Within r²SCAN, Rb2Au2Cd (space group P4/mbm) is found to have a mass per unit volume of 7.28 g/cc, an energy above the convex hull of competing phases of 83 meV per atom, a cohesive energy Ec of 2.09 eV per atom and a D(EF) of 0.26 per eV per atom.